{"formula": "In2Al5As4Sb3", "sg": "R3m", "xc": "PBEsol+D3(BJ)", "remark": "doubtful: it includes the strain energy of another functional's geometry", "formation energy [eV/atom]": -0.13}
{"formula": "RbHgBiBr₃Cl₃", "sg": "P1", "xc": "DFT-PBEsol", "formation energy [eV/atom]": -1.09}
{"formula": "LaNbS₄", "sg": "C2/c", "xc": "DFT-PBEsol", "formation energy [eV/atom]": -1.42}
{"formula": "KPS₃", "sg": "Immm", "xc": "DFT-PBEsol", "formation energy [eV/atom]": -0.69}
{"formula": "AgCa₂GaSe₄", "sg": "I-42m", "xc": "DFT-HSE06", "formation energy [eV/atom]": -1.23}
{"formula": "SrAg₅", "sg": "F-43m", "xc": "MACE-MPA-0 (machine-learned potential)", "formation energy [eV/atom]": -0.17}
{"formula": "RuCu₃", "sg": "Pm-3m", "xc": "r²SCAN+rVV10", "formation energy [eV/atom]": 0.30}
{"formula": "SbAsTeSe₂", "sg": "Cm", "xc": "vdW-DF3-opt2", "remark": "doubtful: it includes the strain energy of another functional's geometry", "formation energy [eV/atom]": -0.12}
{"formula": "CdZn2HgSe3Te", "sg": "Cm", "xc": "DFT-PBEsol", "formation energy [eV/atom]": -0.44}
{"formula": "TaNbW8Mo2", "sg": "Cm", "xc": "DFT-r2SCAN", "formation energy [eV/atom]": -0.06}
{"formula": "MgScIrGe", "sg": "F-43m", "xc": "DFT-r2SCAN", "formation energy [eV/atom]": -0.59}
{"formula": "Mg5ZnO6", "sg": "P-6m2", "xc": "DFT-HSE06", "formation energy [eV/atom]": -2.58}
{"formula": "Y₃Sc₂In₂N₇", "sg": "R-3m", "xc": "r²SCAN+D3(BJ)-ATM", "formation energy [eV/atom]": -1.47}
{"formula": "ScAlGe", "sg": "I4/mmm", "xc": "rVV10", "remark": "doubtful: it includes the strain energy of another functional's geometry", "formation energy [eV/atom]": -0.54}
{"formula": "Mn₅Ge", "sg": "Cmmm", "xc": "optB86b-vdW", "remark": "doubtful: it includes the strain energy of another functional's geometry", "formation energy [eV/atom]": -0.08}
{"formula": "TiW₂CN₂", "sg": "Amm2", "xc": "LAK", "remark": "doubtful: it includes the strain energy of another functional's geometry", "formation energy [eV/atom]": -0.50}
{"formula": "LiAgAlGaS₄", "sg": "I-4", "xc": "DFT-r2SCAN", "formation energy [eV/atom]": -1.05}
{"formula": "ZnZrNi₂", "sg": "P4/mmm", "xc": "DFT-r2SCAN", "formation energy [eV/atom]": -0.28}
{"formula": "Cs2AgAs", "sg": "Cmcm", "xc": "DFT (LDA)", "remark": "doubtful: it includes the strain energy of another functional's geometry", "formation energy [eV/atom]": -0.39}
{"formula": "Ag₆AsPS₈", "sg": "Pm", "xc": "r²SCAN+D4", "formation energy [eV/atom]": -0.26}
{"formula": "BaSr3Ag4P2As2", "sg": "Cm", "xc": "DFT-PBEsol", "formation energy [eV/atom]": -0.79}
{"formula": "Zr₂SSe₂Te", "sg": "P3m1", "xc": "rVV10", "formation energy [eV/atom]": -1.29}
{"formula": "W₃Fe", "sg": "Fm-3m", "xc": "AM05", "remark": "not the ground state", "formation energy [eV/atom]": 0.17}
{"formula": "LaTi₂Ni", "sg": "P4/mmm", "xc": "DFT-r2SCAN", "formation energy [eV/atom]": 0.06}